Calculated properties

## zincite (zinc(II) oxide), defect pair of substitutional Ag on the Zn site and interstitial H, charge +1, spin 1/2, about Cs symmetry, nucleus: Zn with 4 O at 1.96 to 2.01 Å, 3.76 Å from the atom with the most spin
PBEsol on HSE06 geometries results
remark: sensitive to the k-mesh
C_Q(⁶⁷Zn): 6.19 MHz
net unpaired spin inside the atomic Voronoi polyhedron: 0.013 electrons

## InGaZnO4 (IGZO) (No. 10), defect pair of substitutional N on the O site and an In monovacancy, Ga and Zn ordered in rows, charge +1, spin 1/2, on the In site with 6 O at a mean 2.19 Å and the O site with 1 Ga and 3 In at a mean 2.15 Å, about C1 symmetry, nucleus: Zn with 4 O at 1.93 to 2.16 Å, 3.84 Å from the atom with the most spin
PBEsol on HSE06 geometries results
C_Q(⁶⁷Zn): 29.4 MHz
net unpaired spin inside the atomic Voronoi polyhedron: 0.005 electrons

## hexagonal lanthana (No. 164), substitutional Zn on the La site, charge +1, spin 1, about Cs symmetry, nucleus: Zn with 4 O at 2.00 to 2.09 Å, part of the defect, 3.34 Å from the atom with the most spin
PBEsol on HSE06 geometries results
remark: a lower, rearranged state exists
C_Q(⁶⁷Zn): 20.7 MHz
net unpaired spin inside the atomic Voronoi polyhedron: -0.004 electrons